DFT results

Ga1 Hf1 Pt6 (P4/mmm, tetragonal) / rMS-RPBEl / density of electronic states g(E) within roughly 0.4 eV on either side of the Fermi level: 0.466 states/eV per atom
Ag3 Al1 (C2/c, monoclinic), Au_Ag (next to 8 Ag and 4 Al), 1 in 24 / DFT (PBEsol) / substitution energy E_sub: -0.40 eV
As6 Ge1 Mg4 P2 Si3 (P1, triclinic) / DFT (PBEsol) / hole effective mass m_h* harmonically averaged over directions: 0.241 m_0 / alloy formation enthalpy from the C2 parent compounds Mg₂Si₂PAs₃ and Mg₂Ge₂PAs₃: 0.322 meV/atom
Pd12 Sn3 W1 (P4/mmm, tetragonal), V_Pd[0] (site 5 of 5), 32-atom cell, from the pure elements / r²SCAN+SOC (remark: doubtful: it includes the strain energy of another functional's geometry) / defect formation energy: 1.11 eV
Mg5 Sc3 (Cmmm, orthorhombic), V_Sc[0] (8-fold site), 32-atom cell / v2-sregTM / density of electronic states g(E) within roughly 0.4 eV on either side of the Fermi level: 0.895 states/eV per atom
Sr4Zn2AlSi5 (P-6m2), neutral Si vacancy (site 2 of 4), 36-atom cell, from the pure elements / r²SCAN+D4 / defect formation energy: -0.22 eV
Cr1 Ru3(0001) (P6₃/mmc, hexagonal), 6.3 Å film / WC / electron work function: 4.69 eV
Al3 In1 P3 Sb1 (R3m, rhombohedral), Si_Al (next to 4 P), 1 in 12 / rVV10 / substitution energy E_sub: 1.90 eV
Y2Pd2In (P4/mbm), (100) surface, 11.5 Å film / r²SCAN+SOC / surface energy: 1.40 J/m²
In1 N8 Sc7 (P4/mmm, tetragonal) / DFT (PBEsol) / ΔE_f: -1.77 eV atom⁻¹
α-cristobalite GeO₂, Co_Ge, 1 in 8 / DFT (PBEsol) / substitution energy E_sub: 3.96 eV
Fe1 Ga1 Ru1 (Pm, monoclinic) / PET-OMat-S (machine-learned potential) / alloy formation enthalpy from the Cmcm parent compounds Fe₂Ga and Ru₂Ga: 27.73 meV/atom
TlSe-type InGaTe₂(100) (I4/mcm, tetragonal), 12.4 Å film / HSE06 hybrid DFT / calculated smallest direct gap: 0.595 eV
Al1 Co1 Fe1 (P3m1, trigonal), Al_Co[0] (14-fold site), 36-atom cell / DFT (PBEsol) / density of electronic states g(E) within roughly 0.4 eV on either side of the Fermi level: 0.649 states/eV per atom / DOS spin polarization near E_F: 16.70 % / net spin magnetic moment per cell: 24.39 μ_B / largest single-site spin moment (m_max): 2.535 μ_B
Ga1 Ir4 La2 Si3 (C222, orthorhombic), Gd_La, 1 in 6 / HSE06 hybrid DFT / density of electronic states g(E) within roughly 0.4 eV on either side of the Fermi level: 0.430 states/eV per atom / DOS spin polarization near E_F: -0.79 % / net spin magnetic moment per cell: 7.438 μ_B / largest single-site spin moment (m_max): 7.139 μ_B
orthorhombic LaTaO₄, Bi_Ta, 1 in 4 / HSE06 hybrid DFT / calculated largest spacing between adjacent energy levels near the Fermi level: 3.984 eV / calculated energy separation between the highest filled and lowest empty states: 3.984 eV
C1 La5 Pb3 (P6₃/mcm, hexagonal) / DFT (PBEsol) / density of electronic states g(E) within roughly 0.4 eV on either side of the Fermi level: 0.921 states/eV per atom
Ga1 Ir1 Rh1 Zn1 (F4̄3m, cubic) / DFT (PBEsol) / bulk modulus: 229 GPa
BaTiO3 (C2221), Rb substituting for Ba (site 2 of 2), 1 in 6 / PBEsol+U / calculated largest spacing between adjacent energy levels near the Fermi level: 1.895 eV / calculated energy separation between the highest filled and lowest empty states: 0.111 eV; vs expt.: BaTiO3 (P4mm): band gap 3.2 eV (undoped)
Se2 Ti1 (R3̄m, rhombohedral) / r²SCAN+D3(BJ) / ΔE_f: -1.29 eV atom⁻¹
As2 Ca1 La1 Pd2(112̄0) (P3̄m1, trigonal), 6.4 Å film / DFT (PBEsol) / density of electronic states g(E) within roughly 0.2 eV on either side of the Fermi level: 0.818 states/eV per atom
B2 Nb4 S1 Sn1(112̄0) (P6̄m2, hexagonal), 4.9 Å film / r2SCAN meta-GGA / electron work function: 4.07 eV
Ge1 Y1 Zn1 (P6₃/mmc, hexagonal), Ga_Zn, 1 in 12 / r²SCAN+D3(BJ)-ATM / density of electronic states g(E) within roughly 0.4 eV on either side of the Fermi level: 0.241 states/eV per atom
δ-WN (P6̄m2, hexagonal), Co_W, 1 in 18 / HSE06 hybrid DFT / substitution energy E_sub: -1.18 eV
Re1 Se4 Zr1 (P1̄, triclinic) / r2SCAN meta-GGA / density of electronic states g(E) within roughly 0.4 eV on either side of the Fermi level: 0.445 states/eV per atom
Mn3Co5Ni2 (P4/mmm), (110) surface, 6.9 Å film / DFT (PBEsol) (remark: not the ground state) / surface energy: 2.93 J/m²
Ba3 Ge2 Mg1(010) (Ibam, orthorhombic), 23.0 Å film / DFT-LDA / ionization potential (IP): 2.27 eV
Mg3Pb4S7 (R-3m), neutral S vacancy (site 4 of 4), 42-atom cell, from the pure elements / DFT-LDA (remark: doubtful: it includes the strain energy of another functional's geometry) / defect formation energy: 3.53 eV
FeCo4Ni (P3m1), (11-20) surface, 6.1 Å film / HSE06 hybrid DFT / calculated E_g: 0.00 eV
Hg4ZnSe2Te3 (Imm2) / PET-MAD-S 1.6 (machine-learned potential) / bulk modulus: 44 GPa
Al1 Mo1 Nb1 Ti1 (P4mm, tetragonal) / r²SCAN+D3(BJ)-ATM+SOC / volume: 16.2 Å³/atom
Ga3 Pd1, (100) thin film, about 8 Å thick / DFT (PBEsol) (remark: doubtful) / density of electronic states g(E) within roughly 0.2 eV on either side of the Fermi level: 0.355 states/eV per atom